Within hybrid DFT (HSE06), a defect pair of a phosphorus-for-silicon substitution and a carbon monovacancy in 4H-SiC (4H polytype, charge 0, spin 1/2, on the quasi-cubic site of C and the quasi-cubic site of Si, about Cs symmetry, nucleus: Si with 3 C at 1.89 to 1.98 Å, 3.01 Å from the atom with the most spin, mean of 2 alike) is found to have a net spin on the atom (in its Voronoi cell) of 0.093 electrons, a net s spin on the atom (in its PAW sphere) of 0.005 electrons, a net p spin on the atom (in its PAW sphere) of 0.015 electrons and a net d spin on the atom (in its PAW sphere) of 0.013 electrons. Within r2SCAN on HSE06 geometries, the zirconium interstitial in diamond cubic Si (space group Fd-3m) (charge +2, spin 1, about C3v symmetry, nucleus: Si with 4 Si at 2.35 to 2.53 Å and 1 Zr at 2.79 Å, 2.79 Å from the atom with the most spin, mean of 3 alike) is found to have a net spin on the atom (in its Voronoi cell) of 0.079 electrons. Within r2SCAN on HSE06 geometries, the gold interstitial in low quartz (SiO2) (charge +2, spin 1/2, about C2 symmetry, nucleus: Si with 4 O at 1.59 to 1.66 Å, 3.33 Å from the atom with the most spin, mean of 2 alike) is found to have a net spin on the atom (in its Voronoi cell) of -0.001 electrons. A lanthanum-for-hafnium substitution in ordered Hf0.5Zr0.5O2 (space group Pc) (polar orthorhombic phase, Hf and Zr in alternate (001) planes, charge +1, spin 1, about C1 symmetry, nucleus: Hf with 7 O at 2.01 to 2.24 Å, 2.2 Å from the atom with the most spin) was studied in PBEsol on HSE06 geometries (remark: a lower, rearranged state exists; the defect's images may have set the spin's place), where its net spin on the atom (in its Voronoi cell) equals -0.011 electrons. Within PBEsol on HSE06 geometries, an antimony-for-nitrogen substitution in β-Si3N4 (charge -3, spin 1/2, on the N site with 3 Si at a mean 1.74 Å, about C1 symmetry, nucleus: Si with 4 N at 1.71 to 1.82 Å, 2.69 Å from the atom with the most spin) (remark: this charge is never the stable one) is found to have a net spin on the atom (in its Voronoi cell) of 0.048 electrons. The tungsten interstitial in monoclinic HfO2 (charge -3, spin 1/2, about C1 symmetry, nucleus: W with 4 O at 2.09 to 2.23 Å and 6 Hf at 2.57 to 2.75 Å, part of the defect and with the most spin) was studied in PBEsol on HSE06 geometries (remark: this charge is never the stable one), where its net spin on the atom (in its Voronoi cell) equals 0.423 electrons. A nickel-for-zinc substitution in wurtzite ZnO (charge +1, spin 3/2, about C3v symmetry, nucleus: Ni with 4 O at 1.86 to 1.87 Å, part of the defect and with the most spin) was studied in PBEsol on HSE06 geometries, where its net spin on the atom (in its Voronoi cell) equals 1.839 electrons. Within r2SCAN on HSE06 geometries, Al on Si's site next to a vacancy of O in Si2N2O (space group Cmc21) (charge 0, spin 1/2, about C1 symmetry, nucleus: Si with 3 N at 1.71 Å, with the most spin) (remark: this charge is never the stable one) is found to have a net spin on the atom (in its Voronoi cell) of 0.435 electrons. A defect pair of a fluorine-for-oxygen substitution and a tin monovacancy in rutile SnO2 (charge -2, spin 1/2, about C1 symmetry, nucleus: Sn with 6 O at 2.06 to 2.08 Å, 3.57 Å from the atom with the most spin) was studied in hybrid DFT (HSE06), where its net spin on the atom (in its Voronoi cell) equals -0.001 electrons, its net s spin on the atom (in its PAW sphere) equals -0.001 electrons and its net p spin on the atom (in its PAW sphere) equals -0.001 electrons.